When Pt(CH3C(O)CHC(CH2)O)(acac) adsorbed on Si-terminated PtSi(011) (axes b < a < c) (acac: acetylacetonate) is calculated with rev-vdW-DF2, the shortest Pt-Si distance (adsorbate Pt, surface Si) is 2.20 Å, the nearest-neighbour distance from adsorbate Pt to surface Pt is 2.71 Å, the shortest C-Si distance (adsorbate C, surface Si) is 1.95 Å, the shortest O-Si distance (adsorbate O, surface Si) is 1.69 Å, the maximum C-C bond length within the adsorbate is 1.50 Å and the max. Pt-O bond length (adsorbate) is 2.19 Å.